DFT results

Formula & Space group & System & experimental value & Method & Result \\
\hline
rhombohedral ordered K$_{0.5}$Li$_{0.5}$TaO$_3$ & R32, rhombohedral & - & - & r2SCAN meta-GGA & volume 12.0 Å³ per atom \\
tetragonal ordered Ba$_{0.5}$Sr$_{0.5}$NbO$_3$ & P4/mmm, tetragonal & - & - & AM05 & density of states within about 0.2 eV of the Fermi level 0.251 states/eV per atom \\
InF3 & R-3c & - & band gap = 8.2 eV & HSE06@PBE & computed smallest direct gap 6.300 eV \\
GaTe & - & isolated sheet & - & PBEsol+D3(BJ) & lowest optical phonon at the zone centre (negative if imaginary) 40.77 cm⁻¹ \\